Computed values

compound  symmetry  case  measured  functional  remark  result
Zr$_{14}$CoNi$_{2}$Cu$_{17}$  #1  -  -  DFT (r2SCAN)  the magnetic order is undecided  largest atomic moment 0.73 μB; magnetisation 0.00 T; size of the spin polarisation at Fermi level 4 %; lead of parallel spins over the best other order -1 meV per magnetic atom
rubidium metaborate  #227  -  -  DFT (LDA)  -  magnetic moment 0.00 μB/atom
TaIn$_{5}$S$_{2}$  #187  -  -  DFT (r2SCAN)  -  density 7.16 g/cm³; cohesive energy 3.73 eV/atom; states at Fermi level 0.37 per eV per atom
PdPt$_{2}$S$_{6}$  #14  -  -  hybrid DFT (HSE06)  -  calculated band gap 2.28 eV
PbNbSe$_{2}$  #187  -  -  DFT (r2SCAN)  -  resistivity at 300 K of a square wire 8 nm wide in r2SCAN 52.2 μΩ cm
Hf4Al3Pb  Pmm2  -  -  DFT (PBEsol)  -  magnetic moment 0.00 μB/atom
LaReH$_{9}$  #187  element: H  -  r2SCAN, harmonic  -  lowest optical phonon at Γ (negative if imaginary) by r2SCAN 102 cm⁻¹; highest phonon at Γ without the LO shift by r2SCAN 1963 cm⁻¹; lowest phonon among the waves that double the cell (negative if imaginary) by r2SCAN 59 cm⁻¹; most imaginary phonon (negative, or 0 if there is none) by r2SCAN 0 cm⁻¹; top of the phonon spectrum by r2SCAN 1963 cm⁻¹; mean phonon frequency by r2SCAN 940 cm⁻¹
tellurium(IV) oxide  #26  -  -  r2SCAN+rVV10  -  magnetic moment 0.00 μB/atom
Sc$_{3}$AlH  #221  -  -  DFT (r2SCAN)  -  largest atomic moment 0.35 μB; magnetisation 0.33 T; size of the spin polarisation at Fermi level 33 %; lead of parallel spins over the best other order 40 meV per magnetic atom
rock-salt CsCl  Fm-3m  -  CsCl (Pm-3m): band gap = 8.2 eV  DD-r2SCANH with spin-orbit coupling  -  calculated band gap 8.37 eV
TaNbO4  Cmmm  -  -  r2SCAN+rVV10, from the optical spectrum  -  plasma energy of the free electrons 4.73 eV
PrAgSn  #186  -  -  DFT (r2SCAN)  -  mean linear thermal expansion at 300 K in the full quasi-harmonic approximation by r2SCAN 15.9 10⁻⁶/K; share of the positive part of the expansion at 300 K that modes with a negative Grüneisen parameter cancel, by r2SCAN 0.0 %; product of Young's modulus and the square of r2SCAN's mean linear expansion at 300 K 21.9 J/(m³ K²)